Relaxed structures from a DFT study of Sn on Ga's site at the Ga core of the 90° Shockley partial in GaAs (F-43m)

They can include metastable forms and reference structures, such as a clean host or a free molecule. Learned potentials proposed many of the starting structures, and made any amorphous part.

The defect in the dipole's cell (As288Ga287Sn, charge +1), relaxed in r2SCAN:
576
Lattice="19.6274 -19.6999 0.0151 21.968 19.6999 -0.0305 0 0 16.0337" pbc="T T T"
As 20.427 -16.825 0.01
Ga 22.716 -15.994 0.01
As 15.678 -13.531 0.011
As 22.619 -13.538 0.008
Ga 18 -12.71 0.012
As 10.98 -10.254 0.021
As 17.969 -10.25 0.008
Ga 20.288 -9.434 0.006
As 20.325 -6.975 0.006
As 27.2 -6.989 0
Ga 22.642 -6.152 0.003
Ga 29.503 -6.201 0.019
Ga 8.588 -6.136 0.016
Ga 15.705 -6.149 0
As 8.488 -3.678 0.014
As 22.766 -3.692 0.001
As 29.561 -3.744 0.013
Ga 3.804 -2.866 0.014
Ga 18.2 -2.87 0
Ga 25.086 -2.862 -0.007
As 18.547 -0.425 -0.001
Ga 1.098 0.416 0.021
As 35.444 2.826 0.004
As 21.148 2.873 -0.004
Ga 23.479 3.71 -0.006
Ga 37.755 3.711 -0.012
Ga 16.667 3.763 -0.002
As 30.602 6.105 0.031
As 16.716 6.194 0.005
As 23.584 6.164 -0.002
Ga 19.012 6.996 -0.002
Ga 25.914 6.976 0.002
Ga 32.939 6.957 0
As 12.132 9.414 -0.013
As 19.024 9.44 0.003
As 25.945 9.436 -0.002
Ga 14.429 10.206 0.026
Ga 21.322 10.266 -0.006
Ga 28.27 10.255 0.01
As 21.279 12.72 -0.01
As 28.239 12.719 -0.007
Ga 16.687 13.464 -0.009
Ga 23.581 13.543 -0.012
As 23.469 15.998 -0.022
Ga 18.846 16.798 -0.02
As 3.442 -0.416 0.077
Ga 7.856 0.41 0.05
Ga 30.588 3.62 0.086
As 14.403 12.644 0.069
Ga 31.871 -3.017 0.216
Ga 14.082 0.644 0.221
As 32.429 -0.627 0.725
Sn 11.658 0.597 1.306
As 34.721 -0.617 1.742
Ga 12.176 -6.067 1.944
As 12.24 -3.577 1.854
As 28.792 -0.475 1.949
Ga 24.335 0.428 1.932
As 10.949 3.052 1.91
Ga 8.694 7.017 1.945
As 16.98 -16.816 2.012
Ga 19.284 -15.984 2.016
As 19.168 -13.532 2.012
As 26.039 -13.501 1.99
Ga 14.471 -12.745 2.016
Ga 21.473 -12.713 2.01
As 14.466 -10.263 2.01
As 21.438 -10.259 2.007
As 28.303 -10.254 1.989
Ga 30.613 -9.507 2.002
Ga 9.816 -9.396 2.03
Ga 16.801 -9.436 2.015
Ga 23.739 -9.432 2.008
As 30.604 -7.081 2.008
As 16.842 -6.967 2.019
As 23.768 -6.981 2.006
As 9.825 -6.903 2.017
Ga 19.179 -6.154 2.012
Ga 26.073 -6.174 2.001
As 5.019 -3.672 2.026
As 19.311 -3.693 2.017
As 26.167 -3.717 1.998
Ga 35.104 -3.036 2.008
Ga 21.648 -2.858 2.002
Ga 28.47 -2.932 2.013
Ga 14.691 -2.828 1.978
As 21.98 -0.41 1.985
Ga 17.534 0.418 2.034
Ga 39.268 0.432 1.971
As 4.233 2.873 2
As 17.725 2.874 2.006
As 24.641 2.874 1.987
Ga 34.155 3.574 2.009
Ga 20.032 3.704 2.004
Ga 27.013 3.671 1.998
Ga 6.481 3.762 1.964
Ga 13.238 3.848 1.98
As 27.089 6.139 2
As 34.101 6.074 1.995
As 20.132 6.157 2.003
As 13.275 6.259 2.002
Ga 29.437 6.942 2.041
Ga 15.585 6.995 2.011
Ga 22.44 6.99 2.003
As 15.583 9.426 2.026
As 22.472 9.447 2.001
As 29.462 9.43 2.015
Ga 17.874 10.244 2.008
Ga 24.787 10.271 2.001
As 17.831 12.69 2.007
As 24.758 12.732 1.996
Ga 20.116 13.524 1.996
Ga 27.076 13.566 2.001
As 20.002 15.977 1.984
Ga 22.281 16.816 1.981
As 21.953 19.273 1.985
Ga 32.889 -6.303 2.116
Ga 7.338 -2.799 2.061
As 15.24 -0.414 2.074
Ga 4.636 0.425 2.067
As 31.709 2.772 2.138
As 32.853 -3.873 2.24
As 7.027 -0.342 2.203
Ga 31.035 0.397 2.455
As 11.797 -0.418 3.762
Ga 11.167 -2.817 3.924
As 38.072 -0.43 3.914
Ga 27.649 0.406 3.903
Ga 35.689 0.415 3.879
As 9.841 6.256 3.947
As 20.436 -16.823 4.018
Ga 22.726 -15.993 4.023
As 15.675 -13.543 4.015
As 22.615 -13.543 4.015
Ga 17.998 -12.718 4.015
Ga 24.903 -12.718 4.011
As 10.981 -10.264 4.027
As 17.971 -10.26 4.013
As 24.863 -10.274 4.009
Ga 27.157 -9.476 4
Ga 13.304 -9.392 4.006
Ga 20.289 -9.441 4.011
As 20.328 -6.984 4.011
As 27.157 -7.043 4.006
As 13.324 -6.902 3.985
Ga 29.466 -6.334 4.012
Ga 22.641 -6.154 4.007
Ga 15.682 -6.115 4.02
Ga 8.667 -6.016 4.029
As 29.459 -3.919 4.001
As 36.235 -3.768 4.032
As 22.762 -3.698 4.003
As 15.784 -3.646 4.031
As 8.683 -3.506 4.033
Ga 3.779 -2.878 4.019
Ga 18.17 -2.851 4.018
Ga 25.076 -2.875 3.998
As 3.438 -0.423 4.019
As 25.351 -0.422 3.973
Ga 1.12 0.422 3.995
Ga 20.887 0.423 4.023
As 28.151 2.829 4.025
As 14.291 2.88 3.964
As 21.161 2.874 4.004
As 35.414 2.858 3.996
As 7.558 2.998 3.995
Ga 16.593 3.692 4.005
Ga 23.493 3.706 3.996
Ga 37.752 3.7 3.978
Ga 9.822 3.834 3.984
As 16.685 6.144 4.013
As 23.598 6.166 4.001
Ga 32.94 6.943 4.009
Ga 12.138 7.025 4.01
Ga 18.986 6.965 4.007
Ga 25.928 6.988 4.002
As 12.128 9.449 4.011
As 19.012 9.416 4.008
As 25.969 9.457 4.001
Ga 14.439 10.197 4.04
Ga 21.309 10.252 4.006
Ga 28.299 10.297 4.01
As 21.27 12.707 4
As 28.301 12.782 4
Ga 16.688 13.482 4.019
Ga 23.571 13.532 3.997
As 23.452 15.986 3.987
Ga 18.849 16.818 3.98
As 18.538 -0.408 4.079
Ga 14.106 0.411 4.066
Ga 30.571 3.611 4.133
As 30.597 6.097 4.074
As 14.421 12.624 4.079
Ga 31.668 -3.044 4.244
Ga 8.065 0.611 4.287
As 31.154 -0.64 4.772
Ga 10.285 0.612 5.361
As 28.852 -0.623 5.762
As 34.775 -0.481 5.927
Ga 39.245 0.42 5.927
As 10.943 2.928 5.921
As 16.956 -16.824 6.016
Ga 19.268 -15.996 6.02
As 19.158 -13.541 6.022
As 26.04 -13.501 6.027
Ga 14.508 -12.703 6.019
Ga 21.465 -12.722 6.021
As 21.429 -10.267 6.019
As 28.305 -10.252 6.006
As 14.484 -10.235 6.007
Ga 30.607 -9.48 6.033
Ga 9.816 -9.398 6.031
Ga 16.816 -9.425 6.015
Ga 23.73 -9.443 6.011
As 30.602 -7.052 6.04
As 16.855 -6.965 6.01
As 23.754 -6.994 6.013
As 9.826 -6.906 6.031
Ga 19.189 -6.153 6.013
Ga 26.058 -6.203 6.012
Ga 12.174 -6.067 6.013
As 26.127 -3.757 6.011
As 4.994 -3.701 6.015
As 19.32 -3.698 6.01
As 12.231 -3.578 6.016
Ga 28.426 -3.027 5.986
Ga 21.657 -2.864 6.01
Ga 35.077 -2.944 6.018
Ga 7.297 -2.812 6.021
As 21.995 -0.417 6.019
Ga 24.312 0.44 5.998
As 4.225 2.877 6.016
As 17.702 2.868 6.013
As 24.624 2.884 6.009
Ga 13.234 3.724 5.98
Ga 20.021 3.691 6.005
Ga 26.979 3.7 6.002
Ga 34.234 3.69 6.038
Ga 6.484 3.76 6.028
As 20.126 6.149 6.01
As 13.258 6.169 5.994
As 27.078 6.16 6.014
As 34.154 6.153 6.012
Ga 8.7 7.013 5.973
Ga 15.558 6.963 6.02
Ga 22.438 6.978 6.005
Ga 29.421 6.972 6.049
As 15.575 9.403 6.039
As 22.469 9.435 6.007
As 29.456 9.449 6.023
Ga 17.869 10.222 6.012
Ga 24.784 10.257 6.005
As 17.838 12.667 6.011
As 24.749 12.716 5.999
Ga 20.115 13.529 6.002
Ga 27.063 13.544 5.998
As 20.003 15.987 5.989
Ga 22.284 16.826 5.99
As 21.97 19.285 5.964
Ga 32.898 -6.291 6.094
Ga 14.645 -2.787 6.056
As 6.747 -0.4 6.091
Ga 4.463 0.415 6.055
Ga 17.347 0.423 6.077
As 32.866 -3.858 6.174
As 14.955 -0.336 6.21
As 31.908 2.824 6.152
Ga 32.55 0.442 6.461
As 10.185 -0.392 7.652
Ga 10.808 -2.781 7.916
As 25.512 -0.421 7.938
Ga 27.903 0.419 7.897
Ga 35.927 0.391 7.882
Ga 9.866 3.778 7.938
As 20.425 -16.825 8.028
Ga 22.714 -15.994 8.029
As 15.678 -13.531 8.027
As 22.619 -13.538 8.025
Ga 18 -12.71 8.028
Ga 24.9 -12.676 8.019
As 10.98 -10.253 8.039
As 17.969 -10.249 8.025
As 24.875 -10.234 8.018
Ga 13.314 -9.421 8.016
Ga 20.288 -9.434 8.023
Ga 27.178 -9.433 8.009
As 20.324 -6.975 8.023
As 27.199 -6.987 8.018
As 13.356 -6.948 7.994
Ga 22.641 -6.152 8.019
Ga 29.503 -6.2 8.037
Ga 8.591 -6.12 8.035
Ga 15.704 -6.143 8.017
As 36.225 -3.795 8.005
As 8.498 -3.662 8.035
As 15.833 -3.686 8.012
As 22.766 -3.692 8.018
As 29.561 -3.743 8.03
Ga 3.803 -2.866 8.031
Ga 18.195 -2.869 8.017
Ga 25.085 -2.862 8.01
As 18.546 -0.425 8.021
As 38.222 -0.437 7.965
Ga 1.097 0.416 8.037
Ga 20.866 0.424 8.002
As 35.444 2.827 8.02
As 7.625 2.881 8.001
As 21.147 2.872 8.013
As 28.187 2.858 7.983
As 14.364 3.002 8.009
Ga 23.477 3.71 8.011
Ga 37.755 3.711 8.005
Ga 16.647 3.755 8.018
As 30.602 6.105 8.048
As 9.838 6.209 7.965
As 16.713 6.188 8.023
As 23.584 6.164 8.015
Ga 12.136 6.984 7.996
Ga 19.007 6.994 8.015
Ga 25.913 6.977 8.019
Ga 32.938 6.958 8.017
As 12.132 9.413 8.005
As 19.024 9.439 8.02
As 25.947 9.437 8.016
Ga 14.429 10.206 8.044
Ga 21.321 10.266 8.011
Ga 28.272 10.259 8.028
As 21.279 12.72 8.007
As 28.244 12.724 8.011
Ga 16.686 13.464 8.008
Ga 23.581 13.543 8.005
As 23.468 15.998 7.995
Ga 18.846 16.799 7.996
As 3.439 -0.416 8.092
Ga 7.894 0.402 8.076
Ga 30.588 3.62 8.103
As 14.403 12.644 8.086
Ga 31.871 -3.016 8.233
Ga 13.891 0.622 8.285
As 32.429 -0.627 8.742
Ga 11.645 0.61 9.313
As 34.722 -0.617 9.758
As 12.24 -3.57 9.868
Ga 24.335 0.428 9.949
As 10.971 2.93 9.915
As 16.978 -16.816 10.028
Ga 19.281 -15.984 10.032
As 19.167 -13.532 10.029
As 26.041 -13.504 10.006
Ga 14.471 -12.746 10.033
Ga 21.472 -12.713 10.026
As 14.467 -10.264 10.026
As 21.437 -10.259 10.024
As 28.303 -10.256 10.007
Ga 30.613 -9.507 10.019
Ga 9.816 -9.391 10.047
Ga 16.801 -9.435 10.031
Ga 23.738 -9.431 10.024
As 30.604 -7.081 10.025
As 16.842 -6.967 10.035
As 23.768 -6.98 10.023
As 9.827 -6.898 10.033
Ga 19.179 -6.154 10.028
Ga 26.072 -6.172 10.018
Ga 12.176 -6.054 9.96
As 5.019 -3.671 10.043
As 19.309 -3.693 10.032
As 26.166 -3.716 10.015
Ga 35.104 -3.036 10.025
Ga 21.647 -2.858 10.018
Ga 28.47 -2.932 10.03
Ga 14.684 -2.81 9.993
As 28.792 -0.475 9.966
As 21.982 -0.41 10
Ga 17.508 0.415 10.046
Ga 39.266 0.431 9.987
As 4.231 2.873 10.016
As 17.722 2.87 10.02
As 24.641 2.875 10.004
Ga 34.154 3.574 10.025
Ga 20.026 3.702 10.02
Ga 27.012 3.672 10.014
Ga 6.482 3.757 9.976
Ga 13.211 3.826 9.983
As 27.09 6.14 10.017
As 34.101 6.074 10.012
As 13.271 6.242 10.018
As 20.131 6.156 10.02
Ga 8.698 7.014 9.963
Ga 15.576 6.988 10.026
Ga 22.438 6.989 10.019
As 15.581 9.421 10.043
As 22.472 9.446 10.018
As 29.462 9.432 10.031
Ga 17.871 10.242 10.025
Ga 24.786 10.272 10.018
As 17.83 12.688 10.024
As 24.758 12.732 10.012
Ga 20.115 13.523 10.013
Ga 27.076 13.568 10.018
As 20.001 15.976 10
Ga 22.279 16.816 9.997
As 21.951 19.272 10
Ga 32.889 -6.303 10.133
Ga 7.337 -2.795 10.08
As 15.217 -0.4 10.069
Ga 4.631 0.425 10.081
Ga 29.437 6.944 10.058
As 7.013 -0.342 10.214
As 31.709 2.772 10.155
As 32.853 -3.873 10.257
Ga 31.035 0.397 10.472
As 11.763 -0.367 11.638
Ga 11.183 -2.755 11.925
As 38.071 -0.43 11.931
Ga 27.649 0.406 11.92
Ga 35.689 0.415 11.896
Ga 9.853 3.807 11.938
As 20.433 -16.824 12.034
Ga 22.723 -15.992 12.037
As 15.675 -13.543 12.032
As 22.614 -13.543 12.031
Ga 17.998 -12.718 12.032
Ga 24.903 -12.719 12.023
As 10.981 -10.264 12.043
As 17.971 -10.26 12.03
As 24.862 -10.274 12.025
Ga 27.156 -9.474 12.014
Ga 13.304 -9.393 12.021
Ga 20.289 -9.441 12.028
As 20.328 -6.983 12.027
As 27.156 -7.042 12.022
As 13.325 -6.903 11.997
Ga 29.466 -6.334 12.028
Ga 22.64 -6.154 12.025
Ga 15.682 -6.115 12.035
Ga 8.67 -6.006 12.043
As 29.459 -3.919 12.018
As 36.234 -3.769 12.049
As 22.762 -3.698 12.02
As 15.782 -3.647 12.041
As 8.695 -3.495 12.046
Ga 3.777 -2.878 12.034
Ga 18.167 -2.852 12.033
Ga 25.076 -2.874 12.016
As 3.43 -0.424 12.031
As 25.351 -0.422 11.99
Ga 1.114 0.422 12.011
Ga 14.056 0.407 12.045
Ga 20.887 0.423 12.036
As 28.151 2.829 12.041
As 14.291 2.874 11.968
As 21.161 2.874 12.019
As 35.414 2.858 12.013
As 7.569 3.005 12.005
Ga 16.588 3.689 12.016
Ga 23.492 3.706 12.012
Ga 37.752 3.699 11.995
As 16.684 6.141 12.028
As 9.845 6.236 11.958
As 23.598 6.166 12.017
Ga 32.94 6.943 12.025
Ga 12.134 7.021 12.018
Ga 18.984 6.964 12.022
Ga 25.928 6.989 12.018
As 12.128 9.446 12.027
As 19.011 9.415 12.024
As 25.97 9.458 12.017
Ga 21.309 10.251 12.022
Ga 28.3 10.3 12.027
As 21.269 12.706 12.017
As 28.304 12.785 12.016
Ga 16.687 13.481 12.036
Ga 23.57 13.531 12.013
As 23.45 15.985 12.003
Ga 18.848 16.818 11.997
As 18.54 -0.409 12.082
Ga 30.571 3.612 12.15
As 30.597 6.097 12.09
Ga 14.438 10.195 12.054
As 14.421 12.623 12.096
Ga 31.668 -3.044 12.26
Ga 8.041 0.614 12.29
As 31.154 -0.64 12.789
Ga 10.294 0.616 13.285
As 28.852 -0.623 13.779
As 34.775 -0.481 13.944
Ga 39.245 0.42 13.945
As 10.942 2.919 13.921
As 16.956 -16.825 14.034
Ga 19.268 -15.996 14.037
As 19.158 -13.541 14.039
As 26.039 -13.5 14.042
Ga 14.508 -12.703 14.036
Ga 21.465 -12.722 14.037
As 21.429 -10.267 14.036
As 28.305 -10.254 14.018
As 14.484 -10.235 14.023
Ga 30.607 -9.481 14.046
Ga 9.816 -9.399 14.046
Ga 16.816 -9.426 14.032
Ga 23.73 -9.443 14.027
As 16.855 -6.966 14.026
As 23.754 -6.994 14.03
As 9.825 -6.907 14.043
Ga 19.189 -6.154 14.03
Ga 26.058 -6.203 14.028
Ga 12.174 -6.068 14.02
As 26.127 -3.757 14.028
As 4.992 -3.702 14.031
As 19.32 -3.698 14.025
As 12.231 -3.578 14.012
Ga 28.426 -3.027 14.003
Ga 21.657 -2.863 14.026
Ga 35.077 -2.944 14.035
Ga 7.296 -2.818 14.025
As 21.995 -0.417 14.034
Ga 24.312 0.44 14.015
As 4.225 2.878 14.029
As 17.704 2.869 14.025
As 24.624 2.884 14.025
Ga 13.229 3.723 13.97
Ga 20.024 3.692 14.02
Ga 26.979 3.7 14.019
Ga 6.484 3.762 14.029
As 20.127 6.15 14.025
As 13.258 6.168 14.007
As 27.078 6.16 14.03
As 34.154 6.153 14.028
Ga 8.7 7.012 13.973
Ga 15.558 6.963 14.032
Ga 22.438 6.978 14.021
As 22.469 9.435 14.023
As 29.456 9.448 14.039
Ga 17.869 10.222 14.028
Ga 24.784 10.256 14.021
As 17.838 12.667 14.027
As 24.748 12.715 14.016
Ga 20.115 13.529 14.019
Ga 27.063 13.543 14.012
As 20.002 15.986 14.006
Ga 22.283 16.826 14.006
As 21.969 19.285 13.982
As 30.602 -7.053 14.056
Ga 32.897 -6.291 14.11
Ga 14.646 -2.805 14.071
As 6.732 -0.404 14.097
Ga 4.451 0.416 14.067
Ga 17.363 0.423 14.077
Ga 34.234 3.69 14.055
Ga 29.421 6.971 14.066
As 15.574 9.402 14.055
As 32.866 -3.858 14.19
As 14.97 -0.352 14.171
As 31.908 2.824 14.169
Ga 32.55 0.442 14.478
As 10.113 -0.464 15.562
Ga 10.809 -2.842 15.922
Ga 27.903 0.419 15.914
Ga 35.928 0.391 15.899
Ga 9.845 3.795 15.908
Ga 24.899 -12.676 16.033
As 24.876 -10.234 16.034
Ga 13.313 -9.421 16.032
Ga 27.178 -9.435 16.022
As 13.355 -6.947 16.006
As 36.225 -3.795 16.022
As 15.838 -3.69 16.028
As 25.511 -0.421 15.956
As 38.223 -0.437 15.983
Ga 20.868 0.425 16.018
As 7.616 2.886 16.015
As 28.187 2.857 16
As 14.369 3.036 16.019
As 9.834 6.221 15.974
Ga 12.137 6.985 16.006
